Crystal; Symmetry; System; Method; Result
Cu2HgPbS4; I-42m, No. 121; at 2 GPa; r2SCAN; "unit cell dimension a 5.574 Å; lattice parameter c 11.11 Å; ρ 6.380 g/cm^3; avg. NN distance rNN 2.348 Å; minimum first-shell distance around S 2.276 Å; longest S bond length in the first coordination shell 2.579 Å"
IrNiGe2; Pmc21; -; r2SCAN; enthalpy of formation -0.3 eV/atom